La2AlSi (space group Amm2, No. 38), under biaxial strain of -3% in the (010) plane by r2SCAN => lattice constant a 6.744 angstrom, unit-cell edge length b 4.763 angstrom, lattice parameter c 13.18 angstrom, crystallographic density Dx 5.223 g/cc, nearest-neighbor distance averaged over all atoms 2.849 angstrom, shortest Al–X distance (X in the first shell) 2.574 angstrom
PuOs2Ge2 (space group I4/mmm, No. 139) by HSE06 => DOS within ~0.2 eV of EF 0.407 states/eV per atom, DOS spin polarization near EF 0.00 %, maximum site-projected spin moment 4.984 μB
TiIr (space group Pm-3m), at 4 GPa by LDA (remark: doubtful) => mean carrier speed at the Fermi energy 2.948 10⁵ m/s
PdAuCu3 (space group C2/c), +1.5% shear strain between [010] and [100] by HSE06 => theoretical Eg 0.00 eV